Computed values

We ran DFT-r2SCAN on the lithium actinium vanadium oxide Li<sub>2</sub>AcV<sub>2</sub>O<sub>6</sub> in P4/mmm and found that its B<sub>0</sub> is 179 GPa.
When Ti<sub>5</sub>Co<sub>6</sub>Ni<sub>2</sub>Cu<sub>2</sub>In<sub>5</sub> in I-4m2 is calculated with DFT-PBEsol, the B<sub>0</sub> is 164 GPa.
When TiRu3O8 in Immm is calculated with DFT-r2SCAN, the B<sub>0</sub> is 255 GPa.
When the scandium iron phosphide ScFe<sub>2</sub>P in Fm-3m is calculated with DFT-r2SCAN, the B<sub>0</sub> is 212 GPa.